Calculated properties

## Mn4B3C (space group Pm)
PBE results
maximum on-site magnetic moment: 1.84 Bohr magnetons
μ_0M: 1.31 T
magnitude of the spin polarisation P at the Fermi energy: 46 %
energy of the lowest non-ferromagnetic order relative to the ferromagnetic state: 60 meV per magnetic atom

## ZnAl4TcSe8 (space group P-4)
r2SCAN+rVV10 results
ΔE_f: -0.76 eV atom⁻¹